We ran rev-vdW-DF2 on Pt_2 on unpassivated Ge(100) p(2×2) (buckled-dimer reconstruction) (putative global minimum, including any reaction with the surface) (remark: the same calculation in r2SCAN+rVV10 missed its lab check; may include a change of the surface itself; it reacts with the surface, and a lower structure may well be missing) and found that its excess energy per atom relative to the bulk metal is 0.09 eV.
We ran rev-vdW-DF2 on a 4-atom Pt cluster on bare monoclinic HfO2(-111) (lowest form found, unreacted with the surface) (remark: the same calculation in r2SCAN+rVV10 missed its lab check) and found that its excess energy per atom relative to the bulk metal is 1.62 eV and its ΔE of fission into supported clusters of size 2 and 2 is 2.70 eV.
We ran r2SCAN+rVV10 on a 3-atom ruthenium nucleus on the clean IrO$_2$(110) surface (most stable configuration found, no reaction with the surface) (remark: this method missed its lab check; the thin slab distorts) and found that its excess energy per atom relative to the bulk metal is 1.59 eV and its binding energy per atom relative to free atoms (positive = bound) is 5.08 eV.
We ran r2SCAN+rVV10 on a 3-atom cobalt nucleus on the clean GaAs(110) surface (putative global minimum, including any reaction with the surface) (remark: this method missed its lab check; an atom lies within the surface; it reacts with the surface, and a lower structure may well be missing; its magnetic state differs between methods; the reference is hcp Co, though this method puts fcc lower) and found that its excess energy per atom relative to the bulk metal is 1.29 eV.
We ran rev-vdW-DF2 on an adsorbed Co2 cluster on fully passivated Si(100)-(2×1) with one Si–NH$_2$ and one Si–H bond per dimer and every NH$_2$ on the same side of the dimer row (putative global minimum, including any reaction with the surface) (remark: the same calculation in r2SCAN+rVV10 missed its lab check; an atom lies within the surface; it reacts with the surface, and a lower structure may well be missing) and found that its excess energy per atom relative to the bulk metal is 1.17 eV and its binding energy per atom relative to free atoms (positive = bound) is 4.00 eV.
When a 2-atom Mo cluster on hydroxylated α-Al$_2$O$_3$(0001), with 15.3 bridging OH per nm² (most stable configuration found, no reaction with the surface) is calculated with r2SCAN+rVV10 (remark: this method missed its lab check), the excess energy per atom relative to the bulk metal is 4.00 eV and the binding energy per atom relative to free atoms (positive = bound) is 1.99 eV.
When Au2 on S-deficient monolayer MoS$_2$ (freestanding, one S vacancy per 16 top S sites) (most stable configuration found, no reaction with the surface) is calculated with r2SCAN+rVV10 (remark: this method missed its lab check), the excess energy per atom relative to the bulk metal is 0.98 eV and the binding energy per atom relative to free atoms (positive = bound) is 2.83 eV.
We ran r2SCAN+rVV10 on Ru5 adsorbed on clean wurtzite ZnO(10$\bar{1}$0) (most stable configuration found, no reaction with the surface) (remark: this method missed its lab check) and found that its excess energy per atom relative to the bulk metal is 2.51 eV and its binding energy per atom relative to free atoms (positive = bound) is 4.16 eV.
We ran r2SCAN+rVV10 on Pd6 cluster on Cu(100) (most stable configuration found, no reaction with the surface) (remark: this method missed its lab check; a larger cell may hold a lower, longer shape; this method wrongly makes the bulk metal magnetic) and found that its excess energy per atom relative to the bulk metal is 0.14 eV.
When Pd2 cluster on Co(0001) (most stable configuration found, no reaction with the surface) is calculated with RPBE (remark: the same calculation in r2SCAN+rVV10 missed its lab check; this method wrongly makes the bulk metal magnetic), the excess energy per atom relative to the bulk metal is 0.15 eV.
We ran r2SCAN+rVV10 on W_3 cluster on the bare TiN(111) surface with Ti as the outermost layer (most stable configuration found, no reaction with the surface) (remark: this method missed its lab check; the slab's magnetism may be an artefact) and found that its excess energy per atom relative to the bulk metal is 1.88 eV and its binding energy per atom relative to free atoms (positive = bound) is 6.47 eV.
When the Mo_5 cluster on α-cristobalite SiO$_2$(101) (2.4 OSiMe3/nm², 2.4 OH/nm²) (most stable configuration found, no reaction with the surface) is calculated with rev-vdW-DF2 (remark: the same calculation in r2SCAN+rVV10 missed its lab check; may include a change of the surface itself; an atom lies within the surface; rests on an intact structure that is metastable against reacting with the surface), the excess energy per atom relative to the bulk metal is 3.16 eV, the binding energy per atom relative to free atoms (positive = bound) is 3.60 eV and the ΔE of fission into supported clusters of size 3 and 2 is 4.44 eV.